{"formula": "BaTeO3", "sg": "P2_1/c", "xc": "r2SCAN", "electron effective mass [m_e]": 1.60}
{"formula": "MgFe2Mo2O8Cl2", "sg": "C2/m", "xc": "r2SCAN+U", "electron effective mass [m_e]": 2.90}
{"formula": "C13H23BN2", "sg": "P2_1", "xc": "r2SCAN+rVV10", "electron effective mass [m_e]": 8.10}
{"formula": "Na2ZrGeO5", "sg": "P2_1/c", "xc": "r2SCAN", "electron effective mass [m_e]": 0.52}
{"formula": "NaBa2Ni3O6", "sg": "C2/m", "xc": "r2SCAN+U", "electron effective mass [m_e]": 25.00}
{"formula": "CsNaMg2Sb2", "sg": "P4mm", "xc": "r2SCAN+rVV10", "electron effective mass [m_e]": 0.21}
{"formula": "Tm(SeO3)F", "sg": "P2_1/c", "xc": "r2SCAN", "electron effective mass [m_e]": 1.60}
{"formula": "Ba2ZnSbN", "sg": "P2_1/m", "xc": "r2SCAN+rVV10", "electron effective mass [m_e]": 0.80}
{"formula": "Ag4Mn3O8", "sg": "R32", "xc": "r2SCAN+U", "electron effective mass [m_e]": 1.10}
{"formula": "TlRe6Se8Cl3", "sg": "P-1", "xc": "r2SCAN", "electron effective mass [m_e]": 7.50}
{"formula": "KS2F9", "sg": "P-1", "xc": "r2SCAN+rVV10", "electron effective mass [m_e]": 31.00}
{"formula": "InSCl", "sg": "P2_1/c", "xc": "r2SCAN+rVV10", "electron effective mass [m_e]": 0.37}
{"formula": "KPrTe2", "sg": "R-3m", "xc": "r2SCAN+rVV10", "electron effective mass [m_e]": 0.48}
{"formula": "CdSO4", "sg": "Cmcm", "xc": "r2SCAN", "electron effective mass [m_e]": 0.45}
{"formula": "Rb3InI4", "sg": "Cmmm", "xc": "r2SCAN+rVV10", "electron effective mass [m_e]": 0.60}
{"formula": "PbMgI4", "sg": "C2/m", "xc": "r2SCAN+rVV10", "electron effective mass [m_e]": 0.47}